When one impact of a neutral 5 eV F atom on substrate-free single-layer h-BN (incident along the normal, on a line that passes 0.71 Å from B at the top and 0.73 Å from N at the top, slab at 0 K, at the moment of the greatest force on the projectile) is calculated with PBEsol on r²SCAN geometries (remark: not checked against measurements; one trajectory, not a mean), the E_pot − E_pot(slab at rest, projectile at ∞) is 1.73 eV.

When one impact of a neutral 25 eV Ar atom on pristine TiN(100) (incident along the normal, aimed at a point 0.1 Å from the highest Ti atom, on a line that passes 0.10 Å from Ti 0.2 Å below the top and 0.10 Å from N 2.2 Å below the top, slab at 0 K, at the moment of the greatest force on the projectile) is calculated with r²SCAN+rVV10 on r²SCAN geometries (remark: not checked against measurements; one trajectory, not a mean), the E_pot − E_pot(slab at rest, projectile at ∞) is 15.59 eV.

We ran RPBE on r²SCAN geometries on one impact of a neutral 25 eV Ar atom on p(2×2)-reconstructed clean Si(100) with buckled dimers (incident at 75° from the normal, on a line that passes 1.56 Å from Si at the top and 1.55 Å from Si 0.7 Å below the top, slab at 0 K, at the moment of the greatest force on the projectile) (remark: not checked against measurements; one trajectory, not a mean) and found that its E_pot − E_pot(slab at rest, projectile at ∞) is 3.25 eV.

We ran r²SCAN on one impact of a neutral 50 eV Ar atom on pristine MgO(100) (incident along the normal, aimed at a point 0.1 Å from the highest Mg atom, on a line that passes 0.10 Å from Mg at the top and 0.09 Å from O 2.1 Å below the top, slab at 0 K, at the moment of the greatest force on the projectile) (remark: not checked against measurements; one trajectory, not a mean) and found that its E_pot − E_pot(slab at rest, projectile at ∞) is 21.69 eV.

We ran r²SCAN+rVV10 on r²SCAN geometries on one impact of a neutral 35 eV Ar atom on Ru(0001) without adsorbates (incident along the normal, aimed at a point 0.1 Å from the highest Ru atom, on a line that passes 0.10 Å from Ru at the top and 1.48 Å from Ru 2.0 Å below the top, slab at 0 K, at the moment of the greatest force on the projectile) (remark: not checked against measurements; one trajectory, not a mean) and found that its E_pot − E_pot(slab at rest, projectile at ∞) is 25.66 eV.

When one impact of a neutral 25 eV Ar atom on (101) surface of α-cristobalite (SiO2) with 4.9 F nm⁻² (incident along the normal, aimed at a point 0.1 Å from the highest Si atom, on a line that passes 0.72 Å from F 1.3 Å above the top and 0.10 Å from Si 0.1 Å below the top, slab at 0 K, at the moment of the greatest force on the projectile) is calculated with PBEsol on r²SCAN geometries (remark: not checked against measurements; one trajectory, not a mean), the E_pot − E_pot(slab at rest, projectile at ∞) is 7.54 eV.

We ran PBEsol on r²SCAN geometries on one impact of a neutral 25 eV Ne atom on (100) face of Si0.5Ge0.5 with a dimer reconstruction of 2×1 periodicity and one chemisorbed chlorine per dimer atom (incident along the normal, aimed at a point 0.1 Å from the highest Si atom, on a line that passes 0.64 Å from Cl 1.9 Å above the top and 0.10 Å from Si at the top, slab at 0 K, at the moment of the greatest force on the projectile) (remark: not checked against measurements; one trajectory, not a mean) and found that its E_pot − E_pot(slab at rest, projectile at ∞) is 12.70 eV.

We ran RPBE on r²SCAN geometries on one impact of a neutral 25 eV Ar atom on m-HfO2(-111) fluorinated to 18.3 F atoms/nm² (incident at 30° from the normal, on a line that passes 1.02 Å from F 1.2 Å above the top and 1.97 Å from F 1.0 Å above the top, slab at 0 K, at the moment of the greatest force on the projectile) (remark: not checked against measurements; one trajectory, not a mean) and found that its E_pot − E_pot(slab at rest, projectile at ∞) is 7.35 eV.